Calculated properties

Ge2NBr, sheet, on the lattice of Ge2NI by DFT (PBE) -> mean distance to the nearest neighbour 2.131 Å, height between the outermost atoms 6.478 Å, mean distance from the Br site to its 2 nearest neighbours 2.678 Å
Co3Ni3PdZn (P4mm), -1.5% biaxial strain in the (110) plane, other dimensions held by DFT (PBEsol) -> mean distance to the nearest neighbour 2.432 Å, shortest distance from Co to its first shell of neighbours 2.390 Å, longest distance from Co to its first shell of neighbours 2.592 Å
zinc metasilicate ilmenite, +1.5% uniaxial strain along [1-100], other dimensions held by DFT (PBE) -> mean distance to the nearest neighbour 1.838 Å, shortest distance from Zn to its first shell of neighbours 1.992 Å, longest distance from Zn to its first shell of neighbours 2.005 Å
PbSiGe2 (Pmm2), on the lattice of SnSiGe2 by DFT (PBE) -> mean distance to the nearest neighbour 2.505 Å, mean distance from the Pb site to its 4 nearest neighbours 2.671 Å
α-gallium orthophosphate (P3121), +2.4% biaxial strain in the (0001) plane, other dimensions held by DFT (PBE) -> mean distance to the nearest neighbour 1.597 Å, shortest distance from P to its first shell of neighbours 1.548 Å, longest distance from P to its first shell of neighbours 1.549 Å
SrHfNi2Sb2 (R3m), +2% uniaxial strain along [1-100], other dimensions held by DFT (PBEsol) -> mean distance to the nearest neighbour 2.596 Å, shortest distance from Ni to its first shell of neighbours 2.373 Å, longest distance from Ni to its first shell of neighbours 2.705 Å
α-gallium(III) nitride, +1.8% shear strain between [0001] and [11-20] by DFT (PBE) -> mean distance to the nearest neighbour 1.964 Å, shortest distance from N to its first shell of neighbours 1.964 Å, longest distance from N to its first shell of neighbours 1.976 Å
NaNO3 (sodium nitrate) (R32), +6.75% shear strain between [1-100] and [0001] by DFT (PBE) -> mean distance to the nearest neighbour 1.496 Å, shortest distance from O to its first shell of neighbours 1.268 Å, longest distance from O to its first shell of neighbours 1.268 Å
LuKTe2 (I4/mcm), on the lattice of LuTlTe2 by DFT (PBEsol) -> mean distance to the nearest neighbour 3.062 Å, mean distance from the K site to its 14 nearest neighbours 3.756 Å
CsBaClBr2 (P4/mmm), on the lattice of CsPbClBr2 by DFT (PBE) -> mean distance to the nearest neighbour 3.173 Å, mean distance from the Ba site to its 6 nearest neighbours 2.957 Å
TaHf2C3 (Immm), on the lattice of TaTi2C3 by DFT (PBE) -> mean distance to the nearest neighbour 2.181 Å, mean distance from the Hf site to its 6 nearest neighbours 2.202 Å
PbCo2GeO6 (P4mm), on the lattice of PbTi2GeO6 by rev-vdW-DF2 -> mean distance to the nearest neighbour 1.933 Å, mean distance from the Co site to its first shell of neighbours 1.715 Å